DFT results

We ran PBEsol ΔSCF on r2SCAN+rVV10 geometries on a surface Ga atom (bonded to 3 As, and to N of the adsorbate; 0.1 Å above the adsorbate-free surface's top heavy atom) beside the adsorbed product of the step SiH3(NiPr2) → SiH3* + NiPr2* on clean (110)-oriented GaAs surface (adsorbate coverage of 0.74 per nm²) (remark: its lab check passed, but had no case like this; the product may have lower forms) and found that its ΔEB(Ga 2p3/2) relative to the substrate line is -0.19 eV.

We ran PBEsol ΔSCF on r2SCAN+rVV10 geometries on a surface Ga atom (bonded to 3 O, and to C of the adsorbate; 0.1 Å above the adsorbate-free surface's top heavy atom) beside intact adsorbed acetylacetone (enol) on bare β-Ga2O3 (010) surface (adsorbate coverage of 0.73 per nm²) (remark: its lab check passed, but had no case like this; the surface is metastable, as it has a lower form; at best metastable, as a reacted form is lower; a bond of the surface opens) and found that its ΔEB(Ga 2p3/2) relative to the substrate line is -0.28 eV.

We ran r2SCAN ΔSCF on r2SCAN+rVV10 geometries on a surface Ga atom (bonded to 3 N, and to 2 F of the adsorbate; 1.8 Å below the adsorbate-free surface's top heavy atom) beside reacted MoF6 (turned into F6MoO (with O from the slab, on Ga)) on GaN(0001) with OH (θ = 3/4) and H2O (θ = 1/4) coadsorbed on separate top-layer Ga atoms (adsorbate coverage of 0.95 per nm²) (remark: its lab check passed, but had no case like this; the slab has an unscreened polarization field; the surface is metastable, as it has a lower form; the slab's own field lowers the top's lines by roughly 0.2 eV against the substrate's; other products may be lower) and found that its ΔEB(Ga 2p3/2) relative to the substrate line is 0.47 eV and its initial-state contribution to the substrate-referenced gallium 2p3/2 binding-energy shift is 0.04 eV.